Calculated properties

r2SCAN on r2SCAN+rVV10 geometries gives a surface Ru atom (bonded to 9 Ru, and to N of the adsorbate; 0.1 Å above the adsorbate-free surface's top heavy atom; one of 3 alike) beside the adsorbed product of the step Ti(NMe2)3* → Ti(NMe2)2* + NMe2* (earlier: Ti(NMe2)4 dissociates at its bond to NMe2) on clean (0001) surface of ruthenium (adsorption density 0.99 nm⁻²) (remark: the product may have lower forms) a ground-state q_Bader(Ru) of 0.12 e and a Bader charge on core-ionised Ru, counting the hole's positive charge of -0.17 e.